First-principles data

hydroxylated anatase TiO2(001) (4.7 terminal OH nm⁻²), reaction O-Ti(OiPr)3* → O-TiH(OiPr)2* + Me2C=O (β-hydride elimination; following O-H* + Ti(OiPr)4 → O-Ti(OiPr)3* + iPrOH; the grafted Ti is bonded to one O and one OH of the surface), 1.28 nm² cell
functional: r2SCAN+rVV10
remark: the saddle may be that of another motion
Bader charge of reacting Ti (TS): 2.22 e
Bader charge of reacting C (TS): 1.00 e
Bader charge of reacting O (TS): -1.24 e
Bader charge of reacting H (TS): -0.45 e